First-principles data

ScSbSe2Te, As substituting for Te (next to 3 Sb) in a sheet, 1 in 6; DFT-HSE06 (remark: doubtful); work function φ: 5.38 eV